Calculated properties

DFT (r2SCAN) gives the O interstitial near the SiO2/4H-SiC(11-20) interface (on the a-SiO2 side, 0.8 Å from interface 1, bonds to Si: 2 at charge +1, 2 at charge -2) (remark: one site in one model; shallow levels aren't counted; its rebonding leaves an atom further out short of a bond; the defect moves or rebonds away from this site; its depth differs with its charge) a thermodynamically stable charge state with E_F at the 4H-SiC valence band maximum of -1 e and a most stable charge state when E_F lies at the CBM of 4H-SiC of -2 e.